## V_O near the a-ZrO2/a-Al2O3 interface, 1.8 Å into the amorphous ZrO2 from interface 1
HSE06 results
remark: one site in one model; the glass itself may hold the carrier; a lower structure may be missing; this method missed its lab check
Fermi level above the amorphous ZrO2 VBM at which charge states +2 and +1 have equal formation energy: 4.51 eV